Au at the Ir position (site 1 of 2) in Al2NiIr2MnTi2 [P-4m2, #115] (1 out of 8) was studied in DFT (r2SCAN), where its substitution energy equals 1.8 eV.

Within DFT (r2SCAN), Cr at the Mn position in Heusler AlRh2Mn (1 out of 8) is found to have a substitution energy of 0.6 eV.